Compound, Symmetry, System, Functional, Remark, Result
CsMgAlF6, Imma, -, r2SCAN, -, volume 14 Å³ per atom
CaSn(CO3)2, Pbca, -, r2SCAN, -, magnetic moment 0.0 μB per atom
Mg5VO6, C2/m, -, r2SCAN+U, -, formation energy -2.9 eV per atom
Ti4Mn6AlGe, I4mm, -, "PBEsol+DMFT at 600 K with a fixed double counting, paramagnetic", -, "paramagnet's gap by DMFT 0.0 eV; mass enhancement by DMFT 2.60; electronic heat capacity coefficient γ by DMFT, per formula unit 123.2 mJ/(mol K²); largest instantaneous local moment along one axis by DMFT 2.56 μB; paramagnet's largest lasting local moment along one axis by DMFT 1.80 μB"
Sr7Ga4HfTa4O24, R3, -, r2SCAN, -, volume 13 Å³ per atom
SnMoN, P4/nmm, -, r2SCAN+rVV10, the magnetic order is undecided, largest atomic moment 0.82 μB; magnetisation 0.30 T; size of the spin polarisation at Fermi level 12 %; lead of parallel spins over the best other order 2 meV per magnetic atom
Cu4Mo4S7, Pc, no spin, r2SCAN+rVV10, -, volume 16 Å³ per atom
Mn3Ni24Sn5, Pm-3m, -, r2SCAN, -, formation energy -0.1 eV per atom